| formula | symmetry | theory | result |
|---|---|---|---|
| 24R-CSi | - | r²SCAN | ΔE(VB1–VB2) 0.00 eV |
| MgSc4Se5 | I4/m | r²SCAN | bare conduction-electron plasma energy E_p 4.00 eV; smallest principal Drude plasma energy ħω_p 3.46 eV; lowest volume plasmon energy E_p 2.22 eV; above-plasmon transparency window width 1.06 eV; −ε′/ε″ (633 nm) 1.1; solar absorptance α_s (opaque) 46 % |
| InPd2Sb | #187 | r²SCAN | elastic modulus c11 138 GPa; elastic modulus c12 111 GPa; elastic modulus c13 91.1 GPa; elastic modulus c33 174 GPa; elastic modulus c44 58.9 GPa |
| AgGa4Ir | #65 | r²SCAN | principal EFG component V_zz at the Ag site -7.67 ×10²¹ V/m²; EFG asymmetry parameter η at the Ag site 0.42; principal EFG component V_zz at the Ga site -9.47 ×10²¹ V/m²; EFG asymmetry parameter η at the Ga site 0.69; magnitude of the Ga quadrupole coupling constant 39.1 MHz; maximum gallium nuclear quadrupole resonance (NQR) frequency 21.1 MHz |
| AgF6Pd2 | #136 | r²SCAN | conduction-band effective mass parallel to the ab plane 1.2 m_0; m_e* along c 5.4 m_0 |
| IKO8V2 | #12 | r²SCAN | NN V–O separation 1.61 Å; NN I–O separation 2.05 Å; NN K–O separation 2.82 Å |
| C9H10ClN3O | #2 | r2SCAN+rVV10 | 2p-projected electron count per C site in the occupied bands 2.7; barycentre of the filled part of the C 2p band referenced to the valence band edge E_v -5.49 eV; 1s-projected electron count per H site in the occupied bands 0.7; barycentre of the filled part of the H 1s band referenced to the valence band edge E_v -5.88 eV; 2p-projected electron count per O site in the occupied bands 4.7; barycentre of the filled part of the O 2p band referenced to the valence band edge E_v -3.02 eV |
| F5RaRh | #71 | r2SCAN + spin-orbit coupling | valence-band split-off energy 0.18 eV; spin splitting ΔE_VB 0.00 meV; spin-splitting parameter α of the valence band 0.00 eV Å; conduction-band spin splitting Δ_c 0.00 meV; conduction-band spin-splitting coefficient α 0.00 eV Å |